FeCo₁₄Ge in #123 | DFT-r2SCAN | site moments (Fe) 2.96 μB
bonaccordite (Ni₂FeO₂(BO₃)) | r2SCAN+U | site moments (Fe) 3.96 μB
CeScBr5 in P21/m | r2SCAN+rVV10 | site moments (Ce) 1.29 μB | site moments (Sc) 0.36 μB
Co2RuIr in I-4m2 | DFT-r2SCAN | site moments (Ru) 0.46 μB | site moments (Ir) 0.13 μB
K₃Ce₂PaS₆ in #12 | r2SCAN+rVV10 | site moments (Ce) 1.11 μB | site moments (Pa) 1.14 μB
TiCo₆As₄ in #187 | DFT-r2SCAN | site moments (Ti) 0.82 μB
Ni3InSnS2 in R-3m | DFT-r2SCAN | site moments (Ni) 0.07 μB
KCuPuS₃ in #63 | DFT-r2SCAN | site moments (Cu) -0.11 μB | site moments (Pu) 4.12 μB
HfVO₄ in #12 | r2SCAN+U | site moments (V) 0.74 μB
K₃Li₂RhF₉ in #164 | DFT-r2SCAN | site moments (Rh) 0.58 μB
Na3MnBr6 in C2/c | r2SCAN+U+rVV10 | site moments (Mn) 4.05 μB
BaCu₂Ge₃O₉·H₂O in #63 | DFT-r2SCAN | site moments (Cu) 0.68 μB
Ba₄CePu₃O₁₂ in #8 | r2SCAN+U | site moments (Ce) 0.03 μB
Ti2VO4 in Fdd2 | r2SCAN+U | site moments (Ti) -0.59 μB | site moments (V) 2.00 μB
EuB2H6 in C2/m | DFT-r2SCAN | site moments (Eu) 6.76 μB
YSc₂S in #160 | DFT-r2SCAN | site moments (Y) 0.34 μB